formula	space group	case	functional	remark	result
formation of MoF3* and F* from MoF4* on the Mo/N-terminated β-Mo2N(001) slab	-	-	RPBE//rev-vdW-DF2	-	activation energy from the adsorbed reactant 0.72 eV
cubic rocksalt (B1) Al0.83Sc0.17N with 50% gallium substitution on the cation sublattice	-	fully relaxed, single Ga24Al16Sc8N48 SQS	r²SCAN+rVV10	-	mean Bader net atomic charge on gallium 1.74 e; mean Bader net atomic charge on scandium 1.92 e; mean Bader net atomic charge on aluminum 2.53 e; mean Bader net atomic charge on nitrogen -2.03 e
the reaction HCN* → CH* + N* on Si-terminated TiSi(210) (axes b < c < a)	-	-	RPBE//rev-vdW-DF2	-	activation energy from the adsorbed reactant 0.90 eV; apparent activation barrier, referenced to the gas-phase reactant -0.05 eV
Si–O bond cleavage in SiF3-OSi(OH)2F (a cluster model of SiO2) by F⁻ in aqueous solution	-	3 extra explicit H2O, [etchant] = 1 M, associative pathway	r²SCAN-D4/SMD//B3LYP-D4	this method missed its lab check; the change with temperature is unreliable	per-bond log10 TST rate (rate in s⁻¹) for 1 M etchant at T = 80 °C 7.0
atomic F adsorbed on chlorinated α-Al2O3(0001), with 5.1 terminal Cl and 5.1 bridging OH per nm²	-	0.73/nm² coverage	r²SCAN+rVV10	distant slab atoms move, so it may depend on the cell's size; at best metastable, as a reacted form is lower in r2SCAN+rVV10	net QTAIM charge of the adsorbate -0.83 e; vacuum-level change caused by the adsorbate -0.32 eV; absolute Hirshfeld spin moment of the adsorbate 0.07 Bohr magnetons
3C-SiC	-	P dopant on a Si site, Δμi = 0 for all elements, relative to the elemental phases	rev-vdW-DF2 with HSE06 band edges	not checked against measurements	E_form (EF at midgap) 0.35 eV; q minimizing the formation energy E_f(q) at EF = Eg/2 above the VBM 1 e
gas-phase reaction SF6 → SF5 + F	-	-	a collision-limit estimate on ωB97M-V//PBE0-D3(BJ)	not checked against measurements	common logarithm of an upper bound on the high-pressure-limit rate constant in s⁻¹ at 200 °C -28.0; common logarithm of an upper bound on the high-pressure-limit rate constant in s⁻¹ at 300 °C -19.8; common logarithm of an upper bound on the high-pressure-limit rate constant in s⁻¹ at 400 °C -14.0
Na2CdPb	F-43m	r2SCAN lattice parameters and atomic positions	LAK	-	resistivity–mean free path product, constant-λ approximation 65.7 ×10⁻¹⁶ Ω m²
F_O in amorphous In-Zn oxide (In:Zn = 5:1)	-	in place of an O atom that had three In neighbors at 2.04, 2.06 and 2.08 Å, Fermi level at the bottom of the conduction band, with 1/2 F2 and 1/2 O2 as references	DD-PBE0	a learned potential made the glass; not checked against measurements; one site in one model; a lower form of another sort isn't counted	energy required to form the defect in charge state +1 -1.29 eV
rearranged form of bare β-Ga2O3(010), after adsorbing 10.2 HBr per nm²	-	removal of one surface atom as GaBr3(g), 1.37 nm² cell	HSE06//r²SCAN+rVV10	not checked against measurements; a rebuilt layer, which a real surface needn't reach; an upper bound	removal energy of the most easily removed site found, with surface species providing any ligands 0.16 eV
NiAl	Pm-3m	vacancy-mediated migration of Ga, occupying the Ni lattice site, associated with a missing Ni atom	optB86b-vdW on r²SCAN geometries	the same calculation in r2SCAN missed its lab check; an upper bound	activation energy of diffusion at a fixed vacancy concentration 2.48 eV
bare Cu(111)	-	ordered monolayer of the thiol C6H6S (R-SH → RS* + ½ H2, R = phenyl)	optB88-vdW on rev-vdW-DF2 geometries	this kind of calculation missed its lab check; without the metal adatoms that real thiolates bind	surface density that minimises the energy per adsorbed molecule (3.64, 4.55 and 5.21 compared) 3.64 molecules/nm²
gaseous Ge(NH2)4	-	name: tetraaminogermane	ωB97M-V without VV10//ωB97X-D3(BJ)	-	molecular dipole moment 0.00 D
ZrO2 (polar orthorhombic, No. 29) doped with Al and Ta on 12.5% and 12.5% of the cation sites respectively	-	fully relaxed, single Zr24Al4Ta4O64 SQS	r²SCAN+rVV10	-	effective coordination number of Al 5.4; mean Al bond length 1.929 Å; effective coordination number of Zr 6.3; mean Zr bond length 2.124 Å; effective coordination number of Ta 6.0; mean Ta bond length 2.013 Å
reaction Al(CH3CH(CH2)CH3)3* + TiCpCl3* → Al(CH3CH(CH2)CH3)3Cl* + TiCpCl2* on Al-terminated γ-TiAl(110)	-	-	optB88-vdW//rev-vdW-DF2	this method puts whole depositions too far uphill	reaction energy relative to isolated adsorbed species, without coadsorbate interactions -1.11 eV
dissociation of adsorbed CH3CHNCH3 into adsorbed CH3CNCH3 and H on the Al/Sc-terminated Al3Sc(111) surface	-	-	harmonic transition-state theory on optB88-vdW//rev-vdW-DF2	the same calculation in rev-vdW-DF2 missed its lab check on barriers	log10 of the rate constant of the forward reaction in s⁻¹ at 200 °C 8.7; log10 of the rate constant of the forward reaction in s⁻¹ at 300 °C 9.4; log10 of the rate constant of the forward reaction in s⁻¹ at 400 °C 10.0; 300 °C reverse rate constant per site at unit coverages, log10(k/s⁻¹) 7.8; log10 of the probability of reaction per surface impingement from the gas at 300 °C 0.0